First-principles data

amorphous Nb0.7Si0.3O2.35 on Ge7Sn / dielectric-dependent PBE0 (remark: a learned potential made the glass; this method failed its lab check) / calculated insulator gap 5.714 eV
cubic Nb3Te(100)/tetragonal ZnP2(001) junction / r²SCAN+rVV10 / shortest distance across 2.47 Å / interface dipole -0.55 eV